Simulation summary

Within PBEsol, CsZnP (P63/mmc) is found to have an enthalpy of formation of -0.41 eV atom⁻¹.
Ca₃InO (Pm3̄m, cubic) was studied in r2SCAN, where its electronic DOS in a window of about ±0.2 eV centered on the Fermi energy equals 0.650 states/eV per atom, its polarization-averaged intraband plasma energy equals 3.844 eV and its direction-averaged resistivity scaling figure of merit (ρ0λ) equals 15.61 10⁻¹⁶ Ω m².
CsF₅FrRh (Pmmm, orthorhombic) was studied in r2SCAN (remark: doubtful), where its harmonic mean of the directional hole effective masses equals 7.247 m₀.
Experiment gives Co3Ta (α, Cu3Au type, Pm-3m) a density of 12.25 g/cm³ (X-ray density, metastable phase, X-ray diffraction). Within r2SCAN, Co₃Ta (Fmmm, orthorhombic) is found to have a lattice constant a of 5.101 angstrom, a b-axis length of 5.101 angstrom, a c-axis length of 7.444 angstrom, a mass density of 12.27 g cm⁻³, a nearest-neighbor distance averaged over all atoms of 2.550 angstrom and a Co–neighbour distance averaged over the 12 closest atoms of 2.578 angstrom.
Within rVV10, 2H-NbSe2 (P63/mmc) (+1.5% biaxial strain in the (0001) plane) is found to have an electronic DOS in a window of about ±0.2 eV centered on the Fermi energy of 1.051 states/eV per atom, an E_strain of 5.508 meV/atom and a mean biaxial stress (tension positive) of 2.420 GPa.
Au₅Ti (Cmmm, orthorhombic) (pressurized to 20 GPa) was studied in HSE06, where its computed E_gap equals 0.00 eV.
Within PBEsol, scandium monogermanide (Cmcm, orthorhombic) ((001)-plane biaxial strain: +0.8%) is found to have an electronic DOS in a window of about ±0.2 eV centered on the Fermi energy of 0.499 states/eV per atom, an average Fermi velocity of 4.500 10⁵ m/s, an E_strain of 1.584 meV/atom and a mean biaxial stress (tension positive) of 1.579 GPa.
PdSiY₂ (Amm2, orthorhombic) was studied in r2SCAN+rVV10, where its electronic DOS in a window of about ±0.2 eV centered on the Fermi energy equals 0.491 states/eV per atom and its average Fermi velocity equals 3.422 10⁵ m/s.
Bi₂Pb₂STe₄ (R3m, rhombohedral) was studied in r2SCAN+rVV10, where its minimum optical phonon frequency ω_min at the Γ point (imaginary modes negative) equals 19.61 1/cm.
AuCoCuSn (P3m1, trigonal) was studied in HSEsol, where its minimum optical phonon frequency ω_min at the Γ point (imaginary modes negative) equals 101.0 1/cm.
Within BEEF-vdW, MoAl3 (Fmmm) is found to have an electronic DOS in a window of about ±0.4 eV centered on the Fermi energy of 0.732 states/eV per atom.
CN₃TiW₃ (Pmm2, orthorhombic) was studied in PBEsol, where its θD^el equals 664.7 K.